Computed values

r²SCAN on HSE06 geometries predicts that N on the O site next to N on the O site in cubic yttrium(III) oxide [Ia-3] (charge -1, spin 1/2, about C2 symmetry, nucleus: O with 4 Y at 2.25 to 2.37 Å, 2.97 Å from the atom with the most spin, mean of 2 alike) (remark: this charge is never the stable one; in a test radical the isotropic part was over 25% off the all-electron value) has an isotropic ¹⁷O hyperfine constant A_iso of -1.66 MHz and an electron–nuclear dipolar coupling constant T for ¹⁷O (A∥ = A_iso + 2T) of -1.49 MHz. harmonic transition-state theory on rev-vdW-DF2 gives H2(ad) → 2 H(ad) on Mo(110) (EtCp precoverage: 2.3 nm⁻²) (simulation cell of 1.75 nm² in the surface plane) (remark: this method missed its lab check on clean surfaces' barriers; the saddle has no imaginary mode on a rigid slab; the saddle is mainly another motion than the bond's breaking) a 300 °C reverse rate constant per site at unit coverages, log10(k/s⁻¹) of 1.8 and a common logarithm of the reaction probability per surface collision from the gas phase at 300 °C, layer blocking not included of -1.0. LAK on r²SCAN geometries predicts that a Ga atom (bonded to 4 O; 3.47 Å from the defect) at interstitial H (charge -1; as a hydroxyl; nearest metals Ga at 2.4 Å, Zn at 2.4 Å, Ga at 2.5 Å, Ga at 2.5 Å and In at 2.8 Å) in amorphous In-Ga-Zn oxide (In:Ga:Zn = 1:4:1) (remark: such values missed their lab check; a learned potential made the glass; metals trap two of the electrons, and in HSE06 such forms are almost never as stable as charge +1) has a ⁷¹Ga quadrupolar coupling constant C_Q of -18.3 MHz. r²SCAN+rVV10 gives a shorted capacitor of polar (Pca21) Hf0.5Zr0.5O2 (111) between Rh(111) electrodes (6 cation planes thick, ordered alloy, fcc Rh strained to fit the film, abrupt single-domain model, polarization counted from cubic fluorite, polarized from bottom to top, with one O vacancy just above cation plane 4 from the bottom (by its place in the cubic fluorite), on a site that is threefold in the bulk, one per 45 Å², neutral cell, planes counted from the interface that the polarization points away from) (remark: not checked against measurements; the defect may be spread over several sites) a defect-induced band shift in cation layer 1 with respect to the Fermi level of -0.35 eV, a defect-induced band shift in cation layer 2 with respect to the Fermi level of -0.33 eV, a defect-induced band shift in cation layer 3 with respect to the Fermi level of -0.56 eV, a defect-induced band shift in cation layer 4 with respect to the Fermi level of -0.56 eV, a defect-induced band shift in cation layer 5 with respect to the Fermi level of -0.44 eV and a defect-induced band shift in cation layer 6 with respect to the Fermi level of -0.12 eV. a mean-field microkinetic model on RPBE//rev-vdW-DF2 (worse than guessing on published processes) gives two-step thermal ALD of Rh on the Rh(111) substrate (A: Rh(Me-amd)(CO)2, B: (CH3)3CNH2) (doses: 10 Pa for 2 s then 100 Pa for 10 s, with 5 s purges, Me-amd: N,N'-dimethylacetamidinate) (remark: this model missed its lab check; the model has no sink for the precursor's carbon, so any that stays limits growth; unlimited, CVD-like growth from an endless supply of gas, with solid C favoured; not yet steady) a net Rh deposition per ALD cycle at 400 °C of 1.2 atoms/nm². DFT-HSE06 gives an O vacancy with one H 3.7 Å away (charge 0; as H on metal; the missing O was bonded to 2 In and 1 Ga; the metals nearest to the vacant site are In at 2.0 Å, Zn at 2.2 Å, Zn at 2.6 Å, Zn at 2.7 Å and Ga at 2.9 Å) in amorphous InGaZnO4 generated with a cooling rate of 270 K/ps (remark: not checked against measurements; a learned potential made the glass; it may ionize in a larger cell) an energy above the average of the two neighbouring charge states (positive values indicate a form that is never stable) of -0.04 eV. r²SCAN ΔSCF on r²SCAN+rVV10 geometries gives a C atom (bonded to 3 H and C; one of 3 alike) of intact adsorbed AlEt3 on NH-terminated TiN(111) (1 ML of NH on the sites of the next N layer) (θ = 1.08 nm⁻²) (remark: not checked against measurements; an idealized termination) an initial-state part of the C 1s shift (relative to C bonded to 3 H and C in gaseous AlEt3, after adding the adsorbate-free surface's work function) of -1.42 eV. r²SCAN molecular dynamics gives one impact of a neutral 25 eV Ar atom on reconstructed F-terminated a-Al2O3 surface (normal incidence, aimed 0.1 Å from the highest atom (F), path passing 0.07 Å from F 1.3 Å above the top and 0.98 Å from Al at the top, slab at 0 K, depth below the host's highest atom (negative above)) (remark: one trajectory, not a mean; a learned potential made the glass) a projectile depth in the 100.9 fs snapshot of -0.71 Å, a projectile depth in the 142.9 fs snapshot of -0.32 Å, a projectile depth in the 181.9 fs snapshot of -0.67 Å, a projectile depth in the 237.7 fs snapshot of -1.89 Å and a projectile depth in the 264.7 fs snapshot of -2.53 Å. PBEsol ΔSCF on r²SCAN+rVV10 geometries predicts that a surface Ga atom (bonded to 3 N, and to N of the adsorbate; level with the adsorbate-free surface's top heavy atom; Ga-N 1.92 to 1.96 Å, Ga-adsorbate N 1.96 Å) beside intact adsorbed Sn(NMe2)4 on pristine GaN (10-10) facet (θ = 1.01 nm⁻²) (remark: its lab check passed, but had no case like this; its calibration, in a metal, may not carry over) has a Ga 2p3/2 core-level binding energy (CLBE, from the surface's pre-adsorption vacuum level, aligned to one measured peak) of 1121.85 eV. HSE06 (relaxed in HSE06) predicts that interstitial O in amorphous In2O3 (mean over sites) (remark: a learned potential made the glass; not checked against measurements, and a related check on crystals missed; the RPA puts such levels lower in energy) has a (0/2-) transition level below the conduction band of 0.63 eV. HSE06-D3(BJ)//r²SCAN+rVV10 with a CCSD(T) cluster correction predicts that the reaction O-SiCl3* + H2 → O-SiHCl2* + HCl (co-reactant's ligand exchange; following O-H* + SiCl4 → O-SiCl3* + HCl; the grafted Si is bonded to one O of the surface) on SiO2(101) (α-cristobalite, 4.9 single silanols/nm²) (periodic cell with a 1.63 nm² cross section) (remark: not checked against measurements) has a reactant adsorption energy (negative if bound) of -0.08 eV, a reaction energy with reactants and products at infinite separation of 0.85 eV, a ΔE (separated reactants → adsorbed products, before desorption) of 0.63 eV and an energy required to desorb the gaseous product of 0.22 eV. LAK with a full core hole on r²SCAN geometries predicts that an O atom (neighbours Ga at 1.85 Å (which has 4 O), Ga at 1.88 Å (5 O), In at 2.21 Å (5 O); 3.9 Å from the defect) at an O vacancy (charge +2; the missing O was bonded to 2 In and 1 Ga; nearest metals In at 2.1 Å, In at 2.7 Å, Ga at 3.0 Å, Ga at 3.0 Å and Ga at 3.2 Å) in amorphous ternary oxide containing indium and gallium in a mole ratio of 1 to 1 (broadening = 1 eV, energy calibrated to expt. ZnO peak) (remark: such values missed their lab check; a learned potential made the glass; includes a lasting rearrangement of the glass) has an onset energy of the oxygen K-edge NEXAFS spectrum at the 0.25 Mb level of 532.23 eV, a center of gravity of the O K-edge absorption from 528 to 548 eV of 538.73 eV, a X-ray absorption peak energy E_p (O K edge, 1st of 2 peaks) of 534.7 eV and an O K-edge absorption peak energy (2nd of 2 peaks) of 538.4 eV. DFT-r2SCAN gives Cr on the Sn site in tetragonal rutile stannic oxide (charge-state-specific ground-state geometry) (remark: the spin is unsure; the supercell may bias an open shell's anisotropy; not checked against measurements) a minimum principal component of the elastic dipole tensor, charge state +1, Fermi level at the valence band maximum (positive for expansion) of -14.1 eV, an intermediate principal value of the elastic dipole tensor (positive = expansive) for charge state +1, Fermi level at the VBM of -13.5 eV and a maximum principal elastic dipole, charge +1, E_F − E_VBM = 0 (positive for expansion) of -9.5 eV. RPBE gives a single Nb adatom on clean TaC(100) (non-reacted adsorption configuration) (remark: the same calculation in r2SCAN+rVV10 missed its lab check) an atomic binding energy to the surface, referenced to the atom in vacuum (positive if bound) of 3.96 eV. DFT-r2SCAN predicts that Cu impurity in Ni2Al3 [P-3m1] (chemical-potential range limited by precipitation of the pure elements or by vacancies forming spontaneously, without other compounds as competing phases) (remark: this method missed its lab check; this route is in doubt) has a Q (V_Al mechanism, equilibrium, Ni-rich, from the most stable site) of 3.20 eV and an equilibrium E_a for Al-vacancy-assisted diffusion from the ground-state site, Al-rich of 6.50 eV. r²SCAN+rVV10 predicts that the reaction N-H* + Sb(OEt)3 → N-Sb(OEt)2* + EtOH (first ligand exchange) on β-phase Si3N4(0001) with surface group densities of 6.0 nm⁻² (NH2) and 6.0 nm⁻² (NH) (1.50 nm² slab cell) has a zero-point energy correction to the activation energy from the adsorbed state of -0.11 eV, a ZPE(TS) − ZPE(separated reactants) of -0.10 eV, a ZPE shift of the initial-state adsorption energy (before reaction) of 0.00 eV and a zero-point energy correction to the reaction energy from the separated reactants to the separated products of 0.00 eV.